Simulation summary

Crystal, Method, Remark, Thermochemical onset at 0 K [eV]
the gas-phase dissociative electron attachment e⁻ + PtCl(CO)2 → PtCl(CO)⁻ + CO, B2GP-PLYP-D3(BJ)//ωB97X-D3(BJ), not checked against measurements, -2.72
gas-phase ion-pair formation e⁻ + WF6(NHMe2) → WF5(NHMe2)⁺ + F⁻ + e⁻, B2GP-PLYP-D3(BJ)//ωB97X-D3(BJ), not checked against measurements, 8.31